Within DFT-HSE06, MgGa2SiN4 (I-42m) is found to have a calculated least direct gap of 4.38 eV, a density of 4.71 g/cm³ and an energy above competing phases of 30 meV/atom.
Within DFT-r2SCAN, Mg$_4$CdSe$_5$ (P3m1) is found to have a net magnetic moment of 0.0 μB per atom.
Within DFT-r2SCAN, PtSnTe (Pca2$_1$) is found to have a bulk modulus of 106 GPa.
Cd$_5$TeSe$_4$ (P3m1) was studied in r2SCAN+rVV10, where its density equals 5.64 g/cm³, its energy above competing phases equals 12 meV/atom and its cohesive energy equals 2.67 eV/atom.
Sc$_6$SbSe$_3$ (P2$_1$/m) was studied in DFT-r2SCAN, where its net magnetic moment equals 0.0 μB per atom.
Within DFT-r2SCAN, hexagonal ErNi6Ge4 (P-6m2) is found to have a density of 9.16 g/cm³, an energy above competing phases of 7 meV/atom and a states at Fermi level of 0.57 per eV per atom.
Within DFT-HSE06, Cu$_2$InAlTe$_4$ (I$\bar{4}$) is found to have a calculated band gap of 1.5 eV.
CuC$_6$O$_4$N$_6$H$_4$ (C2/m) was studied in r2SCAN+rVV10, where its density equals 1.95 g/cm³, its energy above competing phases equals 557 meV/atom and its cohesive energy equals 4.75 eV/atom.